DFT results

We ran DFT-PBEsol on HZn$_{2}$PS$_{5}$ (space group P-1, no. 2) and found that its formation energy is -0.42 eV per atom.

When AlO (space group Imm2, no. 44) ((010)-plane biaxial strain: -2%) is calculated with vdW-DF2, the electron effective mass is 0.82 electron masses.

We ran DFT-r2SCAN on Mn$_{2}$RuGa (space group P4/mmm, no. 123) and found that its magnetic moment is 0.00 μB per atom. Experimentally, Mn2RuGa (C1b, F-43m) has a saturation moment per atom of 0.1 μB (cubic film).

When ordered In$_{0.75}$Ga$_{0.25}$P$_{0.75}$Sb$_{0.25}$ (space group Amm2, no. 38) is calculated with DFT-HSE06, the longitudinal speed of sound in a polycrystal is 4.749 km/s, the transverse speed of sound in a polycrystal is 2.665 km/s and the elastic Debye temperature is 296.4 K.

When Nb2Pt5Al (space group Pmmm) is calculated with PET-OMat-S (machine-learned potential), the formation energy is -0.54 eV per atom.

When VMoFe (space group P4/nmm, no. 129) (lattice fixed to that of VCrFe) is calculated with DFT (LDA), the magnetic moment is 0.33 μB per atom.

When In$_{5}$As$_{3}$S$_{3}$ (space group Pmm2, no. 25) ((010)-plane biaxial strain: +1.2%) is calculated with DFT-HSE06, the computed band gap is 1.05 eV.

When Al2Ti2O7 (space group C2/c) is calculated with DFT-r2SCAN, the lattice constant a is 6.716 Å, the lattice constant b is 7.956 Å, the lattice constant c is 10.26 Å, the density is 3.349 g/cm³, the mean distance to the nearest neighbour is 1.786 Å and the β of the conventional cell is 108.8 °.

We ran DFT (LDA) on BaYLiS3 (space group P21/m) (remark: doubtful: it includes the strain energy of another functional's geometry) and found that its formation energy is -2.19 eV per atom.

We ran MACE-MPA-0 (machine-learned potential) on CrCo5 (space group Amm2) and found that its formation energy is 0.05 eV per atom.

We ran DFT-r2SCAN on Mn$_{2}$CuGaN (space group P4/mmm, no. 123) (remark: not the ground state) and found that its density of states within about 0.2 eV of the Fermi level is 0.366 states/eV per atom, its spin polarisation near the Fermi level is -26.07 % and its largest spin moment on one atom is 3.496 μB.

We ran DFT (LDA) on Nb3B2 (space group P4/mbm) and found that its density of states within about 0.2 eV of the Fermi level is 0.298 states/eV per atom.

When LaPt12B6 (space group R-3m) is calculated with DFT-r2SCAN, the density of states within about 0.4 eV of the Fermi level is 0.328 states/eV per atom.

We ran DFT-r2SCAN on Zr$_{3}$N$_{4}$ (space group Fd-3m, no. 227) and found that its formation energy is -1.82 eV per atom.

When LaYbSe$_{2}$S (space group Cmc2$_{1}$, no. 36) (uniaxial strain ∥ [010]: +2.25%) is calculated with DFT-HSE06, the longest distance from Se to its first shell of neighbours is 2.956 Å and the mean transverse strain is -0.644 %.

We ran GW (G0W0 from r²SCAN) on CdHfO$_{3}$ (space group R-3, no. 148) and found that its computed band gap is 4.57 eV.

We ran PBEsol+DMFT on VPt$_{3}$Se$_{6}$Te$_{2}$ (space group P3m1, no. 156) (uniaxial strain ∥ [11-20]: +1%) and found that its computed band gap is 0.00 eV.

We ran PBE0 on ordered GeS$_{0.6}$Se$_{0.4}$ (space group Immm, no. 71) (remark: doubtful: the k-mesh, or the interpolation on it, may be too coarse) and found that its computed band gap is 0.49 eV.

We ran HSE12s on Ca3Ta2O3Se4 (space group P63) (remark: doubtful: the average over energy may be far from the value at the Fermi level itself, and can even change the other way) and found that its density of states within about 0.4 eV of the Fermi level is 0.234 states/eV per atom.

We ran MS1 on Pb$_{2}$ZrO$_{4}$ (space group I4/mmm, no. 139) (remark: doubtful) and found that its hole mass (harmonic mean over directions) is 0.540 m_e.

We ran DFT-PBEsol on Ta$_{2}$TiGe (space group Cmcm, no. 63) and found that its density of states within about 0.2 eV of the Fermi level is 0.722 states/eV per atom, its shear modulus (Hill average) is 57.39 GPa, its Young's modulus (Hill average) is 155.8 GPa, its Poisson's ratio (Hill average) is 0.357, its longitudinal speed of sound in a polycrystal is 4.581 km/s and its transverse speed of sound in a polycrystal is 2.159 km/s.

We ran DFT-r2SCAN on CaHF (space group P4/nmm, no. 129) and found that its computed band gap is 3.10 eV.

We ran DFT-r2SCAN on MgCuAgZn$_{6}$ (space group Cm, no. 8) ((010)-plane biaxial strain: +0.75%) and found that its longest distance from Mg to its first shell of neighbours is 2.880 Å and its strain normal to the (010) plane is -0.756 %.

We ran DFT (LDA) on Cs$_{2}$Na$_{2}$HfSe$_{4}$ (space group C222, no. 21) and found that its computed smallest direct gap is 2.423 eV.

We ran optPBE-vdW on Y$_{3}$O (space group P6$_{3}$22, no. 182) and found that its density of states within about 0.2 eV of the Fermi level is 1.278 states/eV per atom.

When In6Te2S (space group C2/m) is calculated with DFT-r2SCAN (remark: doubtful: it includes the strain energy of another functional's geometry), the formation energy is -0.30 eV per atom.

When TiClI$_{3}$ (space group P6$_{3}$mc, no. 186) is calculated with HSE06+D3, the density is 3.429 g/cm³ and the mean distance to the nearest neighbour is 2.383 Å.

When ordered In$_{0.8}$Ga$_{0.2}$Sb$_{0.4}$As$_{0.6}$ (space group Cm, no. 8) is calculated with SCAN+rVV10 (remark: doubtful: it includes the strain energy of another functional's geometry), the formation energy is -0.23 eV per atom.

When In2Ga2BAs5 (space group Imm2) (Imm2 order with 60% unlike pairs) is calculated with PBEsol+D3, the computed band gap is 0.00 eV.

We ran DFT-PBEsol on Hf$_{3}$FeRh$_{2}$ (space group P4/mmm, no. 123) ((001)-plane biaxial strain: +1.2%) and found that its volume is 16.4 Å³ per atom.

We ran GW (G0W0 from HSE06) on TlGaF$_{6}$ (space group R-3, no. 148) ((0001)-plane biaxial strain: +3%) and found that its computed band gap is 6.78 eV.

When Y$_{5}$ScFe$_{2}$O$_{2}$ (space group Amm2, no. 38) is calculated with HISS, the largest spin moment on one atom is 2.752 μB.